hexagonal Ti3Sn was studied in r2SCAN+SOC, where its electronic density of states near the Fermi level (within about 0.2 eV) equals 0.970 states/eV per atom.

niccolite (NiAs) (-2% biaxial strain in the (0001) plane) was studied in DFT (PBEsol), where its electronic density of states near the Fermi level (within about 0.2 eV) equals 0.514 states/eV per atom, its orientationally averaged unscreened plasma frequency equals 6.717 eV, its basal-plane Drude plasma energy ħω_p equals 6.643 eV, its bare c-axis plasma frequency ω_p,c equals 6.862 eV, its (ρλ)_avg over directions equals 8.116 10⁻¹⁶ Ω m² and its in-plane ρλ product equals 8.301 10⁻¹⁶ Ω m².